First-principles data

We ran rev-vdW-DF2 on MoO2(acac)2 adsorbed on Mo(321) (acac: acetylacetonate) (remark: some starts fell apart, so it may be short-lived) and found that its shortest bond from adsorbate Mo to surface Mo is 2.62 Å, its shortest interfacial H–Mo bond, adsorbate H to surface Mo is 2.17 Å, its shortest interfacial C–Mo bond, adsorbate C to surface Mo is 2.27 Å, its shortest interfacial O–Mo bond, adsorbate O to surface Mo is 1.92 Å, its longest intra-adsorbate C-C bond length is 1.52 Å and its d_max(Mo-O) within the adsorbate is 2.19 Å.
We ran rev-vdW-DF2 on Mo(NH)Cl₄ adsorbed on the Mo/N-terminated (001) surface of β-Mo₂N (remark: some starts fell apart, so it may be short-lived) and found that its shortest bond from adsorbate Mo to surface Mo is 2.87 Å, its shortest interfacial Cl–Mo bond, adsorbate Cl to surface Mo is 2.42 Å, its shortest interfacial N–Mo bond, adsorbate N to surface Mo is 2.01 Å, its d_max(Mo-Cl) within the adsorbate is 2.56 Å, its molybdenum–nitrogen bond length in the adsorbate is 1.87 Å and its nitrogen–hydrogen bond length in the adsorbate is 1.03 Å.